Simulation summary

compound, space group, case, measured, theory, remark, theoretical band gap [eV]
CuAu-ordered CuInS2, P-4m2, +0.5% uniaxial strain along [110], "unstrained CuInS2 (chalcopyrite, I-42d): band gap = 1.55 eV (direct)", HSE06 hybrid DFT, -, 1.2
InGaAsSb, "Pmmm, orthorhombic", -, -, HSE06 hybrid DFT, -, 0.0
NaCu₂VTe₄, "P4̄2m, tetragonal", -, -, r2SCAN meta-GGA, -, 0.6
InNbF₈, "Amm2, orthorhombic", -, -, evGW0@r²SCAN, -, 8.1
Np₂Ni₂In, "P4/mbm, tetragonal", -, -, HSE06 hybrid DFT, not the ground state, 0.0
RuIn₃, "P4₂/mnm, tetragonal", -, -, CAM-B3LYP, -, 2.9
W4ReMo3Sn4, Amm2, "+1.5% biaxial strain in the (100) plane, other dimensions held", -, DFT (PBEsol), -, 0.0
ordered BaZn₀.₅Cd₀.₅, "Imm2, orthorhombic", -, -, HSE06 hybrid DFT, -, 0.0
ScTiCu₂Si₂, "P2₁/m, monoclinic", fixed ZrScCu₂Si₂ cell, -, SG4, -, 0.0
LiIrSi₂O₆, "R3, rhombohedral", -, -, HISS, -, 5.9
Cu₂HgSnSTe₃, "Cm, monoclinic", +3% axial strain along [010] at fixed cross-section, -, r2SCAN meta-GGA, -, 0.0
PtPdCo₃, "Imm2, orthorhombic", -, -, HSE06 hybrid DFT, -, 0.0